{"compound": "Bi6LaCa", "space_group": "P4/mmm", "system": "As on the Bi site (AsBi) (next to 8 Bi and 4 Ca), 1 of 24 replaced", "method": "r²SCAN", "remark": "doubtful", "energy of substitution [eV]": -0.03}
{"compound": "PbK2SSe", "space_group": "P21/m", "method": "optB88-vdW", "remark": "doubtful: it includes the strain energy of another functional's geometry", "E_f [eV/atom]": -1.08}
{"compound": "MnGeSe4", "space_group": "P2/m", "system": "sheet, 2 layers", "method": "PBEsol+DMFT", "max. long-lived d moment (PM state) [Bohr magnetons]": 2.982, "largest unscreened (instantaneous) d-shell local moment [Bohr magnetons]": 3.248}
{"compound": "Al4PdPt3Ca2", "space_group": "P-4m2", "system": "Au on the Pt site (AuPt) (4-fold site), 1 of 12 replaced", "method": "AM05", "remark": "doubtful: it includes the strain energy of another functional's geometry", "energy of substitution [eV]": 0.91}
{"compound": "Na2NbVS4", "space_group": "P-6m2", "system": "neutral S vacancy (6-fold site), 32-atom cell, from the pure elements", "method": "PBEsol", "formation energy E_f [eV]": 3.86}
{"compound": "AlPt3", "space_group": "P4/mbm", "system": "Pb on the Al site (PbAl), 1 of 8 replaced", "method": "r²SCAN", "energy of substitution [eV]": 2.91}
{"compound": "Sn4FeMn", "space_group": "I422", "system": "(100) surface, thickness t = 6.5 Å", "method": "HISS", "computed electronic band gap [eV]": 0.00}
{"compound": "Ni3Cs2S4", "space_group": "Fmmm", "method": "PBEsol", "volume per atom [Å3/atom]": 23.5}